Calculated properties

ZnBeTe2 (space group P-4m2) was studied in r2SCAN+rVV10, where its density equals 5.43 g/cm3, its decomposition energy ΔEd (compound minus competing phases) equals 18 meV atom⁻¹ and its cohesive energy (E_coh) equals 3.12 eV per atom.
Within r2SCAN meta-GGA, SrMg4O5 (space group P21/m) is found to have a density of 3.81 g/cm3, a decomposition energy ΔEd (compound minus competing phases) of 80 meV atom⁻¹ and a cohesive energy (E_coh) of 5.18 eV per atom.
Within r2SCAN+rVV10, Ge2Se5 (space group C2/c) is found to have a density of 4.50 g/cm3, a decomposition energy ΔEd (compound minus competing phases) of 37 meV atom⁻¹ and a cohesive energy (E_coh) of 3.31 eV per atom.
Within r2SCAN meta-GGA, Co2Ru5 (space group Cm) is found to have a density of 11.57 g/cm3, a decomposition energy ΔEd (compound minus competing phases) of 26 meV atom⁻¹, a cohesive energy (E_coh) of 5.82 eV per atom and an electronic density of states at the Fermi level N(EF) of 0.82 per eV per atom.
Within r2SCAN meta-GGA, ErHfZnSi2 (space group P4/mbm) is found to have a density of 8.68 g/cm3, a decomposition energy ΔEd (compound minus competing phases) of 111 meV atom⁻¹ and an electronic density of states at the Fermi level N(EF) of 0.21 per eV per atom.
Within r2SCAN meta-GGA, ZnAlN (space group Cc) is found to have a density of 4.78 g/cm3, a decomposition energy ΔEd (compound minus competing phases) of 79 meV atom⁻¹, a cohesive energy (E_coh) of 4.29 eV per atom and an electronic density of states at the Fermi level N(EF) of 0.10 per eV per atom.
Within r2SCAN meta-GGA, SrWBS5 (space group P2_1/c) is found to have a density of 3.76 g/cm3, a decomposition energy ΔEd (compound minus competing phases) of 79 meV atom⁻¹ and a cohesive energy (E_coh) of 4.90 eV per atom.
GaSb3O6 (space group P2_1) was studied in r2SCAN+rVV10, where its density equals 5.53 g/cm3, its decomposition energy ΔEd (compound minus competing phases) equals 73 meV atom⁻¹ and its cohesive energy (E_coh) equals 4.40 eV per atom.
TiNbMn4 (space group P6_3mc) (spin-restricted) was studied in r2SCAN meta-GGA, where its density equals 7.90 g/cm3, its cohesive energy (E_coh) equals 3.92 eV per atom and its electronic density of states at the Fermi level N(EF) equals 1.551 per eV per atom.
Within r2SCAN meta-GGA, TiC6 (space group R-3m) is found to have a density of 3.30 g/cm3, a decomposition energy ΔEd (compound minus competing phases) of 406 meV atom⁻¹, a cohesive energy (E_coh) of 7.07 eV per atom and an electronic density of states at the Fermi level N(EF) of 0.15 per eV per atom.
La3Re3O11 (space group Pn-3) was studied in DFT (PBEsol), where its density equals 9.25 g/cm3, its decomposition energy ΔEd (compound minus competing phases) equals 32 meV atom⁻¹ and its electronic density of states at the Fermi level N(EF) equals 0.07 per eV per atom.
GaTiSbO6 (space group Imm2) was studied in r2SCAN+rVV10, where its density equals 5.85 g/cm3, its decomposition energy ΔEd (compound minus competing phases) equals 1 meV atom⁻¹ and its cohesive energy (E_coh) equals 5.47 eV per atom.
Within r2SCAN meta-GGA, CuMoO3 (space group P-1) is found to have a density of 5.36 g/cm3, a decomposition energy ΔEd (compound minus competing phases) of 53 meV atom⁻¹, a cohesive energy (E_coh) of 5.22 eV per atom and an electronic density of states at the Fermi level N(EF) of 0.16 per eV per atom.
ZnCO3·5H2O (space group P-1) was studied in r2SCAN+rVV10, where its density equals 2.35 g/cm3, its decomposition energy ΔEd (compound minus competing phases) equals 26 meV atom⁻¹ and its cohesive energy (E_coh) equals 3.96 eV per atom.
Nb3Rh2As2 (space group Pnma) was studied in r2SCAN+rVV10, where its density equals 9.58 g/cm3, its decomposition energy ΔEd (compound minus competing phases) equals 73 meV atom⁻¹, its cohesive energy (E_coh) equals 6.07 eV per atom and its electronic density of states at the Fermi level N(EF) equals 0.57 per eV per atom.
Within r2SCAN meta-GGA, BaLa2Ga2As4 (space group P-1) is found to have a density of 5.63 g/cm3, a decomposition energy ΔEd (compound minus competing phases) of 23 meV atom⁻¹ and a cohesive energy (E_coh) of 4.25 eV per atom.
Sr2Ga3Si4 (space group I4/mmm) was studied in r2SCAN meta-GGA, where its density equals 4.29 g/cm3, its decomposition energy ΔEd (compound minus competing phases) equals 255 meV atom⁻¹, its cohesive energy (E_coh) equals 3.57 eV per atom and its electronic density of states at the Fermi level N(EF) equals 0.32 per eV per atom.
Within r2SCAN+rVV10, ScNbOSe3 (space group Pnma) is found to have a density of 4.81 g/cm3, a decomposition energy ΔEd (compound minus competing phases) of 161 meV atom⁻¹, a cohesive energy (E_coh) of 5.38 eV per atom and an electronic density of states at the Fermi level N(EF) of 0.14 per eV per atom.
Cu2Mn3Se4 (space group P-43m) was studied in r2SCAN meta-GGA, where its density equals 5.20 g/cm3, its decomposition energy ΔEd (compound minus competing phases) equals 50 meV atom⁻¹ and its cohesive energy (E_coh) equals 3.69 eV per atom.
Within r2SCANh, Sm2O3 (space group C2/m) is found to have a density of 7.78 g/cm3 and a decomposition energy ΔEd (compound minus competing phases) of 15 meV atom⁻¹. Measurements on it find a density of 7.43 g/cm³ (monoclinic).
LaBeSi2 (space group C2/m) was studied in r2SCAN meta-GGA, where its density equals 4.42 g/cm3, its cohesive energy (E_coh) equals 4.71 eV per atom and its electronic density of states at the Fermi level N(EF) equals 0.312 per eV per atom.
barium oxide (space group I4/m) was studied in r2SCAN meta-GGA, where its density equals 4.03 g/cm3, its decomposition energy ΔEd (compound minus competing phases) equals 168 meV atom⁻¹ and its cohesive energy (E_coh) equals 5.03 eV per atom. In experiments on BaO (Fm-3m), the cohesive energy is 5.09 eV per atom. In experiments on BaO (cubic, Fm-3m), the density is 5.992 g/cm³ (single crystal, 298 K).
Within r2SCAN meta-GGA, calcium metaborate (space group Pccn) is found to have a density of 3.28 g/cm3 and a cohesive energy (E_coh) of 6.56 eV per atom. Experimentally, CaB2O4 (Pccn) has a density of 2.88 g/cm³ (calciborite, directly measured, natural mineral).
Co2FeRuS5 (space group I-4) was studied in r2SCAN+rVV10, where its density equals 5.16 g/cm3, its decomposition energy ΔEd (compound minus competing phases) equals 85 meV atom⁻¹, its cohesive energy (E_coh) equals 4.62 eV per atom and its electronic density of states at the Fermi level N(EF) equals 0.26 per eV per atom.
Within r2SCAN meta-GGA, Zn2MoSiN4 (space group Pca2_1) is found to have a density of 5.92 g/cm3, a decomposition energy ΔEd (compound minus competing phases) of 138 meV atom⁻¹, a cohesive energy (E_coh) of 4.61 eV per atom and an electronic density of states at the Fermi level N(EF) of 0.18 per eV per atom.
Cs3Au3Bi2 (space group Cmce) was studied in r2SCAN meta-GGA, where its density equals 7.02 g/cm3, its decomposition energy ΔEd (compound minus competing phases) equals -22 meV atom⁻¹ and its cohesive energy (E_coh) equals 2.58 eV per atom.
LiCuMg3Ni3O8 (space group R-3m) was studied in r2SCAN+U, where its density equals 5.12 g/cm3 and its decomposition energy ΔEd (compound minus competing phases) equals 19 meV atom⁻¹.
Within r2SCAN+U, Fe3GaRh2O9 (space group R-3c) is found to have a density of 6.07 g/cm3 and a decomposition energy ΔEd (compound minus competing phases) of 64 meV atom⁻¹.
Within r2SCAN+rVV10, CuCF6 (space group P2_1) is found to have a density of 3.15 g/cm3, a decomposition energy ΔEd (compound minus competing phases) of 29 meV atom⁻¹ and a cohesive energy (E_coh) of 4.08 eV per atom.
FeCrO3 (space group R-3) was studied in r2SCAN+U, where its density equals 4.85 g/cm3 and its decomposition energy ΔEd (compound minus competing phases) equals 86 meV atom⁻¹. Experimentally, FeCrO3 (R-3c) has a density of 5 g/cm³.
Within r2SCAN+U, CuInO3 (space group R3c) is found to have a density of 6.94 g/cm3 and a decomposition energy ΔEd (compound minus competing phases) of 119 meV atom⁻¹.
Within r2SCAN+rVV10, MgSnSe (space group Cm) is found to have a density of 4.25 g/cm3, a decomposition energy ΔEd (compound minus competing phases) of 55 meV atom⁻¹, a cohesive energy (E_coh) of 3.59 eV per atom and an electronic density of states at the Fermi level N(EF) of 0.01 per eV per atom.